Relaxed structures from a DFT study of Be on Al's site at the Al core of the 90° Shockley partial in AlAs (F-43m)

They can include metastable forms and reference structures, such as a clean host or a free molecule. Learned potentials proposed many of the starting structures, and made any amorphous part.

The defect in the dipole's cell (Al287As288Be, net moment 1 μB), relaxed in r2SCAN:
576
Lattice="19.6482 -19.728 0.0167 22.0094 19.728 -0.0284 0 0 16.0645" pbc="T T T"
Al 22.744 -16.023 0.014
As 15.682 -13.557 0.011
As 22.638 -13.561 0.008
Al 18.011 -12.733 0.011
As 10.99 -10.266 0.023
As 17.98 -10.269 0.007
Al 20.305 -9.451 0.005
As 20.343 -6.988 0.004
As 27.231 -7.002 0.001
Al 22.663 -6.161 0.001
Al 29.542 -6.222 0.021
Al 8.622 -6.115 0.016
As 29.607 -3.751 0.017
As 8.54 -3.651 0.016
As 22.794 -3.696 -0.002
Al 3.823 -2.862 0.011
Al 18.213 -2.87 -0.003
Al 1.114 0.418 0.014
As 35.476 2.832 0.01
As 21.185 2.876 -0.009
Al 23.515 3.715 -0.008
Al 37.804 3.709 -0.013
As 30.651 6.118 0.039
As 16.729 6.176 -0.005
As 23.632 6.174 -0.002
Al 19.025 6.985 -0.005
Al 25.962 6.991 0.005
Al 32.99 6.973 0.005
As 19.059 9.442 0.004
As 26.002 9.456 0.001
Al 14.455 10.208 0.021
Al 21.359 10.276 -0.005
Al 28.33 10.286 0.012
As 21.324 12.738 -0.008
As 28.309 12.754 -0.005
Al 16.72 13.477 -0.004
Al 23.632 13.566 -0.011
As 23.519 16.027 -0.023
Al 18.887 16.827 -0.023
As 3.455 -0.415 0.073
Al 8.009 0.435 0.051
Al 14.093 0.699 0.145
Al 30.634 3.635 0.099
As 14.431 12.658 0.073
Al 31.923 -3.023 0.23
As 32.478 -0.613 0.744
Al 11.532 0.658 1.531
As 34.781 -0.619 1.751
As 12.256 -3.591 1.869
As 28.851 -0.475 1.942
Al 24.368 0.429 1.933
As 10.964 2.991 1.925
Al 13.258 3.801 1.942
Al 8.723 7.008 1.949
As 16.982 -16.843 2.014
Al 19.298 -16.014 2.018
As 19.177 -13.557 2.016
As 26.072 -13.523 1.99
Al 14.481 -12.761 2.021
Al 21.491 -12.737 2.014
As 14.478 -10.279 2.015
As 21.455 -10.277 2.011
As 28.341 -10.278 1.995
Al 30.66 -9.538 2
Al 9.828 -9.401 2.035
Al 16.816 -9.448 2.017
Al 23.762 -9.45 2.01
As 30.646 -7.099 2.012
As 16.859 -6.977 2.02
As 23.791 -6.991 2.008
As 9.841 -6.908 2.024
Al 19.198 -6.161 2.013
Al 26.101 -6.187 2.005
Al 12.193 -6.076 1.957
As 5.042 -3.665 2.027
As 19.333 -3.698 2.015
As 26.198 -3.723 2
Al 35.152 -3.053 2.017
Al 21.672 -2.861 2.001
Al 28.505 -2.936 2.016
Al 14.684 -2.829 1.976
As 15.179 -0.404 2.041
As 22.016 -0.41 1.983
Al 17.499 0.425 2.008
Al 39.327 0.432 1.969
As 4.245 2.873 1.998
As 17.729 2.876 1.988
As 24.689 2.879 1.99
Al 34.199 3.587 2.021
Al 20.044 3.704 1.996
Al 27.056 3.682 2.002
Al 6.509 3.76 1.96
As 34.15 6.084 2.004
As 13.29 6.234 1.996
As 20.167 6.162 2.004
As 27.139 6.151 2.008
Al 15.599 6.98 2.006
Al 22.477 6.998 2.005
As 15.611 9.426 2.029
As 29.514 9.449 2.022
As 22.52 9.461 2.006
Al 17.905 10.247 2.013
Al 24.837 10.291 2.007
As 17.869 12.703 2.015
As 24.814 12.756 2
Al 20.158 13.545 2.001
Al 27.136 13.597 2.005
As 20.042 16.005 1.987
Al 22.33 16.849 1.983
As 21.998 19.305 1.984
Al 32.935 -6.315 2.121
Al 7.369 -2.785 2.058
Al 4.667 0.429 2.051
Al 29.484 6.963 2.05
As 7.06 -0.334 2.172
As 31.765 2.783 2.155
As 32.893 -3.876 2.266
Al 31.081 0.411 2.477
As 11.818 -0.407 3.744
Al 11.192 -2.788 3.938
As 38.121 -0.424 3.92
Al 27.701 0.416 3.897
Al 35.743 0.416 3.887
As 20.451 -16.851 4.023
Al 22.755 -16.023 4.026
As 15.681 -13.566 4.024
As 22.635 -13.568 4.022
Al 18.009 -12.739 4.023
Al 24.934 -12.743 4.015
As 10.993 -10.275 4.036
As 17.982 -10.276 4.021
As 24.888 -10.291 4.015
Al 20.306 -9.456 4.019
Al 27.193 -9.498 4.006
Al 13.319 -9.404 4.016
As 27.188 -7.056 4.014
As 20.346 -6.994 4.016
As 13.341 -6.913 3.997
Al 29.505 -6.347 4.02
Al 22.662 -6.163 4.014
Al 15.698 -6.118 4.022
Al 8.685 -6.013 4.037
As 29.494 -3.924 4.007
As 36.287 -3.775 4.048
As 22.788 -3.702 4.008
As 15.798 -3.645 4.027
As 8.712 -3.495 4.043
Al 3.8 -2.87 4.025
Al 18.185 -2.853 4.017
Al 25.106 -2.879 4.004
As 3.46 -0.417 4.014
As 25.399 -0.422 3.974
Al 1.136 0.423 3.997
Al 20.895 0.425 4.011
As 28.21 2.84 4.032
As 14.319 2.886 3.965
As 21.19 2.877 4.002
As 35.455 2.859 4.009
As 7.566 3.017 4.003
Al 16.622 3.693 4.009
Al 23.524 3.71 3.998
Al 37.8 3.701 3.987
Al 9.861 3.801 3.978
As 16.719 6.15 4.018
As 9.858 6.241 3.963
As 23.643 6.174 4.008
Al 12.16 7.013 4.004
Al 19.021 6.971 4.014
Al 25.973 7.001 4.013
Al 32.991 6.962 4.019
As 19.054 9.429 4.017
As 12.151 9.451 4.015
As 26.021 9.474 4.012
Al 14.466 10.201 4.044
Al 21.354 10.268 4.014
Al 28.352 10.32 4.022
As 21.318 12.729 4.009
As 28.361 12.807 4.009
Al 16.723 13.494 4.031
Al 23.624 13.559 4.005
As 23.504 16.018 3.993
Al 18.884 16.849 3.985
As 18.54 -0.407 4.055
Al 14.098 0.43 4.069
As 30.647 6.111 4.082
As 14.45 12.64 4.09
Al 30.62 3.628 4.15
Al 31.704 -3.048 4.268
Al 8.046 0.62 4.283
As 31.189 -0.627 4.803
Al 10.357 0.619 5.413
As 28.876 -0.622 5.778
As 34.81 -0.482 5.928
Al 39.31 0.421 5.937
As 10.984 2.945 5.949
As 16.964 -16.852 6.025
Al 19.287 -16.025 6.031
As 19.17 -13.565 6.033
As 26.065 -13.522 6.04
Al 14.516 -12.722 6.032
Al 21.485 -12.746 6.032
As 14.494 -10.252 6.021
As 21.447 -10.285 6.029
As 28.34 -10.274 6.019
Al 23.755 -9.46 6.022
Al 30.652 -9.508 6.044
Al 9.83 -9.404 6.043
Al 16.829 -9.435 6.026
As 16.868 -6.97 6.019
As 23.777 -7.005 6.024
As 9.843 -6.911 6.041
Al 19.205 -6.158 6.022
Al 26.087 -6.216 6.023
Al 12.191 -6.064 6.026
As 26.159 -3.763 6.021
As 5.011 -3.701 6.026
As 19.338 -3.699 6.016
As 12.251 -3.575 6.03
Al 28.469 -3.044 6.004
Al 21.676 -2.862 6.017
Al 35.128 -2.948 6.037
Al 7.323 -2.807 6.037
As 22.022 -0.413 6.014
Al 24.344 0.442 5.997
As 4.22 2.876 6.028
As 17.74 2.868 6.021
As 24.669 2.89 6.015
Al 13.271 3.739 5.998
Al 20.055 3.696 6.015
Al 27.024 3.705 6.016
Al 6.491 3.757 6.038
As 13.29 6.186 6.004
As 20.17 6.158 6.021
As 27.129 6.169 6.027
As 34.198 6.162 6.026
Al 8.718 7.009 5.986
Al 15.594 6.97 6.032
Al 22.48 6.989 6.017
As 22.518 9.452 6.02
As 29.51 9.464 6.036
Al 17.908 10.235 6.028
Al 24.834 10.277 6.02
As 17.879 12.688 6.028
As 24.802 12.739 6.012
Al 20.161 13.552 6.015
Al 27.121 13.572 6.012
As 20.043 16.017 5.997
Al 22.333 16.858 5.999
As 22.016 19.317 5.975
As 30.643 -7.067 6.052
Al 32.945 -6.305 6.11
Al 14.665 -2.791 6.062
As 6.754 -0.409 6.112
Al 4.481 0.415 6.068
Al 17.379 0.424 6.072
Al 34.277 3.697 6.052
Al 29.472 6.985 6.065
As 15.61 9.419 6.052
As 32.911 -3.862 6.196
As 14.998 -0.346 6.193
As 31.944 2.834 6.174
Al 32.596 0.454 6.489
As 10.222 -0.405 7.694
Al 10.838 -2.784 7.943
As 25.553 -0.416 7.947
Al 27.937 0.421 7.912
Al 35.967 0.397 7.889
As 20.439 -16.854 8.044
Al 22.74 -16.023 8.05
As 15.683 -13.557 8.043
As 22.636 -13.561 8.042
Al 18.012 -12.733 8.043
Al 24.927 -12.701 8.035
As 17.98 -10.268 8.038
As 24.9 -10.25 8.033
Al 27.212 -9.457 8.028
Al 13.327 -9.426 8.033
Al 20.306 -9.45 8.037
As 13.37 -6.953 8.011
As 20.342 -6.986 8.035
As 27.231 -7.001 8.034
Al 22.662 -6.16 8.032
Al 15.719 -6.141 8.032
As 36.281 -3.798 8.025
As 15.85 -3.683 8.03
As 22.793 -3.694 8.028
Al 3.818 -2.862 8.045
Al 18.212 -2.865 8.03
Al 25.116 -2.864 8.021
As 18.583 -0.425 8.023
As 38.273 -0.434 7.977
Al 20.898 0.427 8.011
As 35.477 2.832 8.042
As 7.632 2.88 8.016
As 21.188 2.879 8.03
As 28.239 2.861 8.003
As 14.399 3.025 8.035
Al 23.517 3.716 8.026
Al 37.805 3.708 8.019
Al 9.888 3.771 7.968
Al 16.683 3.758 8.036
As 9.855 6.214 7.986
As 16.753 6.2 8.041
As 23.633 6.174 8.031
Al 12.165 6.979 8.021
Al 19.047 7.002 8.034
Al 25.962 6.989 8.037
Al 32.989 6.973 8.037
As 12.156 9.42 8.023
As 19.067 9.454 8.039
As 26 9.453 8.033
Al 21.366 10.282 8.029
Al 28.327 10.28 8.045
As 21.326 12.743 8.025
As 28.301 12.745 8.028
Al 16.722 13.479 8.03
Al 23.633 13.568 8.022
As 23.517 16.028 8.01
Al 18.888 16.828 8.01
As 10.991 -10.266 8.056
Al 29.543 -6.223 8.056
Al 8.612 -6.124 8.052
As 29.607 -3.752 8.05
As 8.521 -3.668 8.054
As 3.447 -0.415 8.113
Al 1.11 0.418 8.05
Al 7.932 0.407 8.083
Al 30.633 3.635 8.131
As 30.651 6.118 8.071
Al 14.458 10.212 8.063
As 14.432 12.661 8.106
Al 31.923 -3.023 8.263
Al 13.975 0.629 8.287
As 32.479 -0.613 8.777
Al 11.652 0.62 9.4
As 34.782 -0.619 9.783
As 12.262 -3.572 9.894
As 16.982 -16.843 10.048
As 19.178 -13.557 10.049
As 26.07 -13.524 10.025
Al 21.491 -12.737 10.049
As 14.478 -10.279 10.046
As 21.454 -10.277 10.043
As 28.34 -10.277 10.03
Al 16.816 -9.447 10.048
Al 23.762 -9.449 10.044
As 30.646 -7.098 10.05
As 16.859 -6.977 10.05
As 23.79 -6.99 10.04
Al 19.198 -6.16 10.045
Al 26.1 -6.186 10.038
Al 12.195 -6.057 9.986
As 19.333 -3.697 10.047
As 26.197 -3.721 10.031
Al 21.672 -2.858 10.033
Al 28.504 -2.935 10.048
Al 14.701 -2.797 10.021
As 28.848 -0.474 9.972
As 22.023 -0.408 10.015
Al 24.372 0.43 9.965
Al 39.33 0.432 10.006
As 4.237 2.871 10.036
As 10.972 2.941 9.963
As 24.69 2.88 10.024
Al 20.053 3.706 10.044
Al 27.057 3.683 10.034
Al 6.502 3.757 10.004
As 34.15 6.084 10.036
As 13.292 6.228 10.044
As 20.175 6.165 10.042
As 27.14 6.152 10.041
Al 8.721 7.01 9.997
Al 22.482 7 10.041
As 22.522 9.462 10.04
Al 17.905 10.249 10.048
Al 24.838 10.291 10.04
As 17.87 12.705 10.049
As 24.813 12.756 10.033
Al 20.159 13.546 10.035
Al 27.134 13.596 10.038
As 20.043 16.007 10.02
Al 22.331 16.85 10.018
As 22.002 19.306 10.026
Al 19.298 -16.014 10.053
Al 14.481 -12.761 10.053
Al 30.659 -9.537 10.05
Al 9.83 -9.399 10.067
As 9.845 -6.907 10.055
As 5.037 -3.668 10.06
Al 35.152 -3.052 10.051
Al 7.363 -2.787 10.096
As 15.268 -0.403 10.101
Al 4.66 0.426 10.097
Al 17.541 0.421 10.057
As 17.75 2.876 10.052
Al 34.199 3.587 10.053
Al 13.25 3.787 10.057
Al 15.598 6.981 10.053
Al 29.485 6.964 10.083
As 15.612 9.428 10.066
As 29.516 9.449 10.054
Al 32.935 -6.315 10.157
As 7.042 -0.338 10.231
As 31.765 2.783 10.186
As 32.893 -3.875 10.299
Al 31.079 0.412 10.508
As 11.805 -0.383 11.71
Al 27.701 0.416 11.93
Al 35.742 0.417 11.92
Al 24.935 -12.744 12.05
As 24.888 -10.291 12.048
Al 27.193 -9.497 12.042
Al 13.319 -9.402 12.046
As 27.187 -7.055 12.046
As 20.345 -6.994 12.048
As 13.341 -6.912 12.024
Al 22.662 -6.162 12.046
As 29.493 -3.922 12.039
As 22.788 -3.701 12.041
Al 25.106 -2.878 12.036
Al 11.205 -2.747 11.96
As 25.4 -0.421 12.008
As 38.12 -0.425 11.953
Al 1.143 0.423 12.04
As 21.2 2.878 12.046
As 35.455 2.859 12.041
As 7.586 3.023 12.036
Al 16.557 3.68 12.043
Al 23.529 3.712 12.036
Al 37.8 3.701 12.02
Al 9.898 3.786 12.019
As 9.867 6.234 11.992
As 23.646 6.176 12.043
Al 19.01 6.967 12.047
Al 25.975 7.002 12.046
As 26.023 9.475 12.045
Al 21.352 10.267 12.047
As 21.318 12.729 12.042
As 28.364 12.809 12.04
Al 23.624 13.559 12.039
As 23.505 16.019 12.027
Al 18.884 16.848 12.019
As 20.452 -16.851 12.06
Al 22.756 -16.025 12.064
As 15.68 -13.565 12.056
As 22.636 -13.568 12.056
Al 18.009 -12.739 12.055
As 10.993 -10.275 12.068
As 17.982 -10.276 12.052
Al 20.306 -9.455 12.051
Al 29.504 -6.345 12.055
Al 15.701 -6.122 12.055
Al 8.688 -6.008 12.065
As 36.287 -3.776 12.081
As 15.806 -3.655 12.061
As 8.722 -3.493 12.07
Al 3.802 -2.87 12.059
Al 18.189 -2.851 12.051
As 3.472 -0.416 12.068
As 18.581 -0.411 12.1
Al 20.92 0.425 12.055
Al 14.084 0.475 12.051
As 28.211 2.841 12.065
As 14.249 2.93 12.117
As 16.715 6.141 12.056
As 30.648 6.111 12.115
Al 12.181 6.985 12.08
Al 32.991 6.962 12.051
As 12.154 9.432 12.054
As 19.052 9.426 12.05
Al 14.462 10.198 12.083
Al 28.354 10.322 12.054
As 14.449 12.637 12.123
Al 16.722 13.492 12.066
Al 30.621 3.629 12.182
Al 31.704 -3.048 12.301
Al 8.083 0.631 12.32
As 31.188 -0.627 12.834
Al 10.427 0.708 13.4
As 28.876 -0.62 13.811
As 19.341 -3.702 14.05
As 12.254 -3.579 14.05
Al 28.468 -3.042 14.037
As 34.809 -0.482 13.959
Al 24.351 0.441 14.036
Al 39.308 0.421 13.97
As 17.721 2.872 14.048
As 11.125 2.997 13.954
Al 20.039 3.694 14.047
Be 13.246 3.753 13.974
As 13.286 6.036 14.026
Al 8.729 7.003 14.011
Al 22.476 6.988 14.05
As 24.805 12.741 14.045
Al 20.157 13.547 14.048
Al 27.126 13.575 14.043
As 20.042 16.013 14.03
Al 22.332 16.856 14.033
As 22.013 19.315 14.009
As 16.963 -16.852 14.058
Al 19.287 -16.025 14.065
As 19.169 -13.565 14.066
As 26.071 -13.522 14.072
Al 14.516 -12.722 14.064
Al 21.485 -12.745 14.064
As 14.494 -10.252 14.051
As 21.446 -10.285 14.061
As 28.343 -10.276 14.05
Al 23.754 -9.46 14.054
Al 30.656 -9.511 14.075
Al 9.83 -9.403 14.075
Al 16.829 -9.439 14.059
As 30.643 -7.069 14.084
As 16.87 -6.976 14.052
As 23.776 -7.005 14.056
As 9.845 -6.911 14.07
Al 32.944 -6.305 14.142
Al 19.206 -6.16 14.056
Al 26.087 -6.216 14.056
Al 12.193 -6.066 14.052
As 26.159 -3.763 14.053
As 5.019 -3.697 14.058
Al 21.679 -2.864 14.051
Al 35.127 -2.949 14.07
Al 7.336 -2.811 14.059
Al 14.664 -2.808 14.087
As 22.032 -0.416 14.059
Al 4.522 0.418 14.112
Al 17.39 0.43 14.088
As 4.233 2.875 14.063
As 24.674 2.889 14.051
Al 27.028 3.706 14.051
Al 34.277 3.697 14.084
Al 6.504 3.758 14.062
As 20.165 6.155 14.053
As 27.131 6.17 14.061
As 34.198 6.162 14.058
Al 15.536 6.937 14.055
Al 29.473 6.986 14.098
As 15.602 9.395 14.083
As 22.517 9.451 14.053
As 29.511 9.465 14.069
Al 17.896 10.223 14.059
Al 24.834 10.278 14.052
As 17.876 12.678 14.06
As 32.91 -3.862 14.229
As 6.812 -0.406 14.163
As 14.999 -0.362 14.169
As 31.944 2.834 14.206
Al 32.595 0.454 14.52
As 10.368 -0.372 15.723
Al 27.94 0.42 15.947
Al 35.965 0.397 15.92
As 14.269 3.083 15.915
Al 9.925 3.771 15.916
As 13.369 -6.956 16.041
Al 10.869 -2.79 15.975
As 25.558 -0.417 15.984
As 38.268 -0.435 16.008
Al 20.889 0.426 16.046
As 7.663 2.893 16.04
As 28.241 2.861 16.037
Al 16.601 3.728 16.046
As 9.867 6.213 16.014
Al 12.189 6.952 15.99
As 12.16 9.401 16.047
As 20.442 -16.853 16.075
Al 24.929 -12.701 16.063
As 24.901 -10.25 16.064
Al 27.214 -9.459 16.056
Al 13.327 -9.429 16.065
Al 15.72 -6.149 16.064
As 36.28 -3.801 16.057
As 15.851 -3.69 16.058
Al 25.117 -2.865 16.055
As 18.565 -0.426 16.055
